Calculated properties

atomic O adsorbed on Ir(111), with a quarter layer of O in fcc hollows (2×2), θ = 0.98 nm⁻² | vdW-DF2 | d_min(O_ads-Ir_surf): 2.06 Å